Ba6RhPtAg2 (P21/c, #14); DFT-r2SCAN; plasma frequency 1.69 eV; root-mean-square Fermi velocity 2.45 ×10⁵ m/s; electrical resistivity times electron MFP 44.6 ×10⁻¹⁶ Ω m²; lowest free-carrier plasma energy 1.46 eV; maximum Drude plasma frequency 1.91 eV; resistivity–mean free path product along the best axis 34.8 ×10⁻¹⁶ Ω m²
Ca4NiGa (C2/c, #15); DFT-r2SCAN; formation energy per atom -0.17 eV/atom
Ir2ZrIn (I4/mmm, #139); DFT-r2SCAN; stiffness coefficient c11 299 GPa; stiffness coefficient c12 156 GPa; stiffness coefficient c13 167 GPa; stiffness coefficient c33 328 GPa; stiffness coefficient c44 108 GPa; stiffness coefficient c66 137 GPa
Pd7AgAu4 (P-1); DFT-r2SCAN; minimum Pd–Au interatomic distance 2.80 angstrom; nearest-neighbour Pd–Pd distance 2.80 angstrom; minimum Pd–Ag interatomic distance 2.81 angstrom
Y2Cu5Zn5 (Pmmm); DFT-r2SCAN; N(E_F) 0.49 per eV per atom
RbNa2TlI4 (P2/m); r2SCAN+rVV10; minimum Na–I interatomic distance 3.21 angstrom; minimum Tl–I interatomic distance 3.51 angstrom; minimum Rb–I interatomic distance 3.56 angstrom
ZrPtZn2 (F-43m); DFT-r2SCAN; electron occupation of the 4d subshell per zirconium atom 3.7; zirconium 4d band centre (filled states only, Fermi level at zero) -2.37 eV; electron occupation of the 5d subshell per platinum atom 9.0; platinum 5d band centre (filled states only, Fermi level at zero) -3.60 eV; electron occupation of the 3d subshell per zinc atom 10; zinc 3d band centre (filled states only, Fermi level at zero) -7.38 eV
Li3YSe3 (R-3, #148); r2SCAN shifted to the HSE06 gap; refractive index at 589 nm (E ⊥ c) 2.33; c-axis refractive index at 589 nm 2.36
K3Nb(O2)4 (I-42m, #121); DFT-r2SCAN; rigidity modulus 18.5 GPa; tensile modulus 47.8 GPa; Poisson ratio (ν) 0.29; density 3.12 g/cm3; bulk modulus under hydrostatic loading 36.7 GPa; universal anisotropy factor A_U 0.83
NaSc(BH4)4 (Cmcm); DFT-r2SCAN; conduction-band effective mass 2.00 m₀
BaNd2In2O7 (P42/mnm, #136); r2SCAN shifted to the HSE06 gap; refractive index extrapolated to infinite wavelength 2.01; high-frequency dielectric constant 4.03; refractive index n (λ = 589 nm) 2.05; optical birefringence (λ → ∞) 0.015; birefringence value (Δn) at λ = 589 nm 0.016; ν_d 34
C14H16CuN8O10 (P-1, #2); r2SCAN+rVV10; stiffness coefficient c44 11.8 GPa; stiffness coefficient c55 22.3 GPa; stiffness coefficient c66 12.0 GPa; stiffness coefficient c14 1.2 GPa; stiffness coefficient c15 3.8 GPa; stiffness coefficient c16 -10.9 GPa